When Cs$_{2}$HgSnS$_{4}$ (space group C2) is calculated with r2SCAN, the CBM effective mass is 0.43 m_0.